Calculated properties

| Crystal | Symmetry | System | Theory | Result | experimental value |
|---|---|---|---|---|---|
| NdOBr | P4/nmm | - | DFT (r2SCAN) | D_calc 6.05 g/cm3; E_compound − E_competing phases -137 meV per atom | - |
| Al4 Ge1 Ni1 O9 | P-1, No. 2 | - | r²SCAN+U | D_calc 4.79 g/cm3; E_compound − E_competing phases 45 meV per atom | - |
| As2 Cs1 Ni2 | I4/mmm, No. 139 | - | r²SCAN+rVV10 | D_calc 5.96 g/cm3; cohesive energy (E_coh) 3.80 eV/atom; DOS at the Fermi level 0.482 per eV per atom | - |
| B4 O6 Tl1 | R-3, No. 148 | - | DFT (r2SCAN) | D_calc 4.29 g/cm3; E_compound − E_competing phases 77 meV per atom; cohesive energy (E_coh) 6.23 eV/atom | - |
| hexagonal Laves phase HoMg2 | - | - | DFT (r2SCAN) | D_calc 4.63 g/cm3; E_compound − E_competing phases -3 meV per atom; DOS at the Fermi level 0.88 per eV per atom | - |
| As1 Sc4 Se3 | P-3m1, No. 164 | - | DFT (r2SCAN) | D_calc 4.98 g/cm3; E_compound − E_competing phases -1 meV per atom; cohesive energy (E_coh) 5.12 eV/atom; DOS at the Fermi level 0.43 per eV per atom | - |
| K2 Mo1 Te2 | Cmce, No. 64 | - | DFT (r2SCAN) | D_calc 4.08 g/cm3; E_compound − E_competing phases 155 meV per atom; cohesive energy (E_coh) 3.12 eV/atom | - |
| Ge5 N18 Ti10 | Cm, No. 8 | - | DFT (r2SCAN) | D_calc 5.20 g/cm3; E_compound − E_competing phases 88 meV per atom; cohesive energy (E_coh) 5.79 eV/atom; DOS at the Fermi level 0.15 per eV per atom | - |
| Hf5 Te6 | P-3m1, No. 164 | - | r²SCAN+rVV10 | D_calc 10.06 g/cm3; cohesive energy (E_coh) 5.19 eV/atom; DOS at the Fermi level 0.431 per eV per atom | - |
| MoO2 | Pbcn | - | DFT (r2SCAN) | D_calc 6.57 g/cm3; E_compound − E_competing phases 52 meV per atom; cohesive energy (E_coh) 5.83 eV/atom; DOS at the Fermi level 0.28 per eV per atom | MoO2 (P21/c): cohesive energy = 6 eV per atom (heat of atomization of crystalline solid); MoO2 (rutile-type): density = 6.47 g/cm³ |
| Pt7 Y6 Zn1 | R-3, No. 148 | - | DFT (r2SCAN) | D_calc 11.35 g/cm3; E_compound − E_competing phases 82 meV per atom; cohesive energy (E_coh) 5.89 eV/atom; DOS at the Fermi level 0.57 per eV per atom | - |
| Al1 B6 Fe4 Ni18 | Imm2, No. 44 | - | DFT (r2SCAN) | D_calc 8.07 g/cm3; E_compound − E_competing phases 42 meV per atom; cohesive energy (E_coh) 5.18 eV/atom; DOS at the Fermi level 0.67 per eV per atom | - |
| Al9O12(AsO4) | P3 | - | DFT (r2SCAN) | D_calc 3.63 g/cm3; cohesive energy (E_coh) 6.09 eV/atom | - |
| O7 Pm2 Sn2 | Fd-3m, No. 227 | - | r²SCAN+rVV10 | D_calc 7.25 g/cm3; E_compound − E_competing phases -123 meV per atom | - |
| LiNbO2 | R3m | - | DFT (r2SCAN) | D_calc 5.69 g/cm3; E_compound − E_competing phases 26 meV per atom; cohesive energy (E_coh) 6.00 eV/atom | - |
| Ag10 Te1 | I4/mmm, No. 139 | - | r²SCAN+rVV10 | D_calc 9.71 g/cm3; E_compound − E_competing phases 38 meV per atom; cohesive energy (E_coh) 3.09 eV/atom; DOS at the Fermi level 0.26 per eV per atom | - |
| Ni3 Pd3 Zr2 | P3m1, No. 156 | - | DFT (r2SCAN) | D_calc 9.69 g/cm3; E_compound − E_competing phases 43 meV per atom; cohesive energy (E_coh) 5.31 eV/atom; DOS at the Fermi level 0.18 per eV per atom | - |
| Ac2 Mo3 O12 | C2/c, No. 15 | - | DFT (r2SCAN) | D_calc 5.60 g/cm3; E_compound − E_competing phases -106 meV per atom; cohesive energy (E_coh) 6.17 eV/atom | - |
| KS9 | C2 | - | r²SCAN+rVV10 | D_calc 1.94 g/cm3; E_compound − E_competing phases 35 meV per atom; cohesive energy (E_coh) 3.08 eV/atom | - |
| Cd1 O8 Sr7 | Fm-3m, No. 225 | - | DFT (r2SCAN) | D_calc 5.33 g/cm3; cohesive energy (E_coh) 5.02 eV/atom | - |
| Ga2 O4 Si1 | Pna2_1, No. 33 | - | DFT (r2SCAN) | D_calc 3.72 g/cm3; E_compound − E_competing phases 141 meV per atom; cohesive energy (E_coh) 5.27 eV/atom | - |
| Cs2 F9 Na1 O3 Rb2 Sn1 W1 | R3m, No. 160 | - | DFT (r2SCAN) | D_calc 4.88 g/cm3; E_compound − E_competing phases 9 meV per atom; cohesive energy (E_coh) 4.52 eV/atom | - |
| Ba1 Bi1 Cs3 O6 Sr1 | C2, No. 5 | - | DFT (r2SCAN) | D_calc 6.20 g/cm3; E_compound − E_competing phases 24 meV per atom; cohesive energy (E_coh) 3.97 eV/atom | - |
| LaDyAl2O6 | Pmn21 | - | DFT (r2SCAN) | D_calc 7.09 g/cm3; E_compound − E_competing phases 26 meV per atom | - |
| Sc2 Te3 | Immm, No. 71 | - | r²SCAN+rVV10 | D_calc 5.24 g/cm3; cohesive energy (E_coh) 4.59 eV/atom | Sc2 Te3 (hexagonal): density = 5.29 g/cm³ (298 K); Sc2 Te3 (phase not stated): cohesive energy = 4.38 eV per atom (heats of formation) |
| Cr2 Ni5 O8 | P-3, No. 147 | - | DFT (r2SCAN) | D_calc 6.26 g/cm3; E_compound − E_competing phases 28 meV per atom; cohesive energy (E_coh) 5.09 eV/atom | - |
| Se1 Si1 | Cmc2_1, No. 36 | - | vdW-DF-cx | D_calc 3.75 g/cm3; E_compound − E_competing phases 39 meV per atom | - |
| F8 Na1 O4 Rb4 V1 W1 | Pmm2, No. 25 | spin-unpolarized | r²SCAN+rVV10 | D_calc 4.49 g/cm3; cohesive energy (E_coh) 4.83 eV/atom | - |
| Bi14 Gd1 La1 Se16 Te16 | P1, No. 1 | - | r²SCAN+rVV10 | D_calc 7.21 g/cm3; E_compound − E_competing phases 64 meV per atom; cohesive energy (E_coh) 3.11 eV/atom | - |
| Ca1 Cu3 O12 V2 Zn2 | Pn-3, No. 201 | - | DFT (r2SCAN) | D_calc 5.52 g/cm3; E_compound − E_competing phases 91 meV per atom; cohesive energy (E_coh) 4.77 eV/atom | - |
| N4 Sr3 W1 | Pmn2_1, No. 31 | - | r²SCAN+rVV10 | D_calc 5.44 g/cm3; E_compound − E_competing phases 54 meV per atom; cohesive energy (E_coh) 5.35 eV/atom | - |
| Gd1 N1 Ni12 O31 Zn7 | P1, No. 1 | - | r²SCAN+U | D_calc 5.86 g/cm3; E_compound − E_competing phases 207 meV per atom | - |